First-principles data

* freestanding rutile-type SnO2 (P42/mnm) nanosheet with (110) faces and a thickness of 4 cation layers, 2×1 in-plane cell, 2 excess O bonded as peroxide on each of the two surfaces per 43 Å²: r2SCAN+rVV10 (remark: not checked against measurements; rough) triplet–singlet energy difference (positive when the singlet is lower) 1.7 eV